With r2SCAN+rVV10, we obtain for ordered InAs0.75P0.25 (Pmm2, no. 25) a magnetic moment of 0.00 μB/atom.

Calculations on Zn2SbI (I-42d, no. 122) with r2SCAN meta-GGA yield a crystallographic density Dx of 5.08 g cm⁻³, an energy relative to the most stable decomposition products of 20 meV/atom and a cohesive energy per atom of 1.97 eV per atom.

With r2SCAN meta-GGA, we obtain for V6Pd2Au7N3 (P-3m1, no. 164) (remark: the magnetic order is undecided) a largest atomic magnetic moment of 0.47 μB, a net magnetization of 0.00 T and an absolute spin polarisation at the Fermi level of 0.00 %.

With r2SCAN meta-GGA, we obtain for SrBiCoTiO6(110) (P4mm, no. 99) a surface energy γ of 1.03 J m⁻².

With r2SCAN meta-GGA, we obtain for Cr9C7N2(110) (Immm, no. 71) a surface energy γ of 1.27 J m⁻².

Calculations on SrAl2O4 (C2, no. 5) with r2SCAN+rVV10 yield a ΔEf of -3.36 eV per atom. In the lab, SrAl2O4 (P21) shows a formation enthalpy of -2338.9 kJ/mol (298 K).

Calculations on ordered Sc0.125Al0.875N (P3m1, no. 156) with at 0 K, r2SCAN yield a max. clamped EO coefficient rij of 1.18 pm/V, a highest ratio of constant-strain n³r to relative permittivity along the field of 1.21 pm/V and a n³r^S in the optimum orientation of 11.7 pm/V.

With r2SCAN meta-GGA, we obtain for Ra6IrAu (R3, no. 146) a ΔEf of -0.29 eV per atom.

With HSE06 hybrid DFT, we obtain for Ag5Mn4Ga5CrTe15 (Cm, no. 8) a calculated Eg^dir of 0.91 eV and a crystallographic density Dx of 5.41 g cm⁻³.

Calculations on Ba2SnSbN(11-20) (R3m, no. 160) with r2SCAN+rVV10 yield a surface energy γ of 0.67 J m⁻².

With r2SCAN+U, we obtain for TiNb2V2O6 (Cmcm, no. 63) a ΔEf of -2.48 eV per atom.

With r2SCAN+rVV10, we obtain for defect chalcopyrite CdAl2S4 (I-4, no. 82) a CB to CB+1 separation ΔE at the CBM k-point of 0.46 eV, a minimum VB1–VB2 splitting over states near the VBM of 0.01 eV, a lowest hole effective mass in any crystal direction of 2.74 mₑ, an effective hole mass mh* along the direction of largest mass of 2.81 mₑ, a depth of the highest opposite-spin valence state below the valence band maximum of 0.00 eV and an energy separation to the next band at the valence band maximum of 0.31 eV.